- Mg₄GaSn₃ (P4/mmm), neutral tin-site vacancy (site 1 of 2), 32-atom cell: r2SCAN+SOC (remark: doubtful) density of electronic states g(E) within roughly 0.4 eV on either side of the Fermi level 0.400 states/eV per atom
- Sn6TeS8 (Cm): DFT (LDA) density of electronic states g(E) within roughly 0.4 eV on either side of the Fermi level 0.361 states/eV per atom
- InAl₃N₃As (Pm), tellurium replacing arsenic, 1 in 4: r2SCAN+SOC density of electronic states g(E) within roughly 0.4 eV on either side of the Fermi level 0.091 states/eV per atom
- ordered ZrPtSe₃.₅Te₀.₅ (P3m1), scandium replacing zirconium (site 1 of 2), 1 in 6: rev-vdW-DF2 density of electronic states g(E) within roughly 0.4 eV on either side of the Fermi level 0.199 states/eV per atom
- Nb₄W₃C₃N₄ (P3m1): DFT-r2SCAN density of electronic states g(E) within roughly 0.4 eV on either side of the Fermi level 0.182 states/eV per atom
- SnPd₇Te₈ (P2/m), middle pair: HSEsol density of electronic states g(E) within roughly 0.4 eV on either side of the Fermi level 0.442 states/eV per atom
- Ca₃Pd₂ (R-3): DFT-PBEsol density of electronic states g(E) within roughly 0.4 eV on either side of the Fermi level 0.425 states/eV per atom
- Ag₃Al₅ (P4mm), cadmium replacing aluminum (site 5 of 5), 1 in 20: SOGGA density of electronic states g(E) within roughly 0.4 eV on either side of the Fermi level 0.283 states/eV per atom
- Sc₄Pt₂PdCu (R-3m), silver replacing platinum, 1 in 8: mBEEF density of electronic states g(E) within roughly 0.4 eV on either side of the Fermi level 0.591 states/eV per atom
- YbNi₂Si₂ (I4/mmm), neutral ytterbium-site vacancy, 25-atom cell: DFT-HSE06 density of electronic states g(E) within roughly 0.4 eV on either side of the Fermi level 0.503 states/eV per atom
- Nb₅Ru₃ (Cmmm): DFT-r2SCAN density of electronic states g(E) within roughly 0.4 eV on either side of the Fermi level 0.753 states/eV per atom
- BaNi₂SnSb (P4/nmm): DFT-HSE06 density of electronic states g(E) within roughly 0.4 eV on either side of the Fermi level 0.457 states/eV per atom
- LaTiAlGe₂ (I-4m2), neutral aluminum-on-lanthanum antisite, 25-atom cell: DFT-PBEsol density of electronic states g(E) within roughly 0.4 eV on either side of the Fermi level 0.684 states/eV per atom
- Ni6Zn2C (Fm-3m), Ag substituting for Zn, 1 in 8: DFT-r2SCAN (remark: doubtful) density of electronic states g(E) within roughly 0.4 eV on either side of the Fermi level 0.591 states/eV per atom
- TiSnTaS6 (Cm), neutral S vacancy (next to 1 Ta and 2 Ti), 27-atom cell: HSE06+D3(BJ) density of electronic states g(E) within roughly 0.4 eV on either side of the Fermi level 0.258 states/eV per atom
- LuScMnFe₃C₄ (C2): DFT-PBEsol density of electronic states g(E) within roughly 0.4 eV on either side of the Fermi level 0.552 states/eV per atom, E_mix (ref. LuScMn₄C₄ and LuScFe₄C₄, both F222) -4.320 meV/atom